W₅Nb₃Se₈S₈ (space group P1); vdW-DF-C09 (remark: doubtful: it includes the strain energy of another functional's geometry); energy of mixing from WSeS and NbSeS in the C2/m structure 6.031 meV/atom